1. RbK5Br6 in C2/m: GGA-PBE (remark: doubtful: it includes the strain energy of another functional's geometry) ΔE_f -1.8 eV/atom
2. Pt3S2Se4 in No. 164: PBE+D3(BJ) ΔE_f -0.4 eV/atom
3. Mn-Fe-Ni compound Mn2FeNi in No. 123: GGA-PBE ΔE_f 0.0 eV/atom
4. scandium copper sulfide (ScCuS2) in No. 156: WC ΔE_f -1.5 eV/atom
5. SrAl2HfO6 in R32: GGA-PBE (remark: doubtful: it includes the strain energy of another functional's geometry) ΔE_f -3.0 eV/atom
6. cesium silver yttrium iodide (Cs2AgYI6) in No. 123: r²SCAN ΔE_f -1.5 eV/atom
7. hafnium zirconium nitride (HfZrN2) in No. 99: rSCAN (remark: doubtful: it includes the strain energy of another functional's geometry) ΔE_f -2.0 eV/atom
8. Ti-Zn compound Ti3Zn5 in No. 123: GGA-PBEsol ΔE_f -0.2 eV/atom
9. Co2Ni2GeSi3 in No. 6: GGA-PBE (remark: doubtful: it includes the strain energy of another functional's geometry) ΔE_f -0.4 eV/atom
10. In5P4As in No. 160: DFT-LDA ΔE_f -0.2 eV/atom
11. magnesium hafnium tin oxide (Mg2HfSnO6) in No. 87: GGA-PBE ΔE_f -2.3 eV/atom
12. Zr2GeSiO8 in No. 12: SevenNet-l3i5 (machine-learned potential) ΔE_f -2.6 eV/atom
13. Ge2HfN4 in Pm: DFT-LDA (remark: doubtful: it includes the strain energy of another functional's geometry) ΔE_f -0.8 eV/atom
14. platinum oxide (PtO2) in No. 225: DFT-LDA (remark: doubtful: it includes the strain energy of another functional's geometry) ΔE_f -0.4 eV/atom [measured: PtO2 (phase not stated): formation enthalpy -134 kJ/mol (298 K)]
15. ilmenite-type LiTaO3: r²SCAN (remark: doubtful: it includes the strain energy of another functional's geometry) ΔE_f -2.9 eV/atom [measured: LiTaO3 (hexagonal, R3c): formation enthalpy -1419.2 kJ/mol (298 K)]
16. TiNbN2 in P2/m: PET-OMat-S (machine-learned potential) ΔE_f -1.4 eV/atom
17. SnCSi6 in No. 111: SevenNet-l3i5 (machine-learned potential) ΔE_f 0.2 eV/atom
18. Sn5Si3 in Cm: r²SCAN ΔE_f 0.2 eV/atom
19. Zr2Se3S in No. 8: PBE+D3(BJ) ΔE_f -1.4 eV/atom
20. hafnium zirconium carbide (Hf6ZrC7) in No. 166: SevenNet-0 (machine-learned potential) ΔE_f -1.0 eV/atom
21. GeSnSTe in P4/mmm: r²SCAN ΔE_f 0.0 eV/atom
22. strontium bismuth copper sulfide (SrBiCuS3) in No. 63: GGA-PBEsol ΔE_f -1.0 eV/atom
23. tantalum niobium vanadium nitride (Ta2Nb2VN5) in No. 12: optB88-vdW (remark: doubtful: it includes the strain energy of another functional's geometry) ΔE_f -1.1 eV/atom
24. Sn5Si3C2 in No. 8: r²SCAN ΔE_f 0.5 eV/atom
25. lanthanum iridium iron boride (La3Ir4Fe4B6) in No. 42: SevenNet-0 (machine-learned potential) ΔE_f -0.5 eV/atom
26. GeBiGa3Te7 in No. 156: r2SCAN+rVV10 ΔE_f -0.2 eV/atom
27. α-quartz BeF2: GGA-PBE ΔE_f -3.3 eV/atom [measured: formation enthalpy -3.5474 eV/atom (quartz type, 298 K)]
28. mercury tin fluoride (Hg2SnF6) in No. 162: GGA-PBE ΔE_f -1.7 eV/atom
29. Fe-Co-Mn compound FeCoMn in No. 156: GGA-PBEsol (remark: doubtful) ΔE_f 0.0 eV/atom
30. Ni-Au-In-Bi compound Ni3AuInBi in No. 156: PET-OMat-S (machine-learned potential) ΔE_f 0.1 eV/atom
31. magnesium niobium sulfide (MgNb2S6) in No. 136: GGA-PBE ΔE_f -0.9 eV/atom
32. Y2BiSbO7 in Imma: BLYP (remark: doubtful: it includes the strain energy of another functional's geometry) ΔE_f -2.5 eV/atom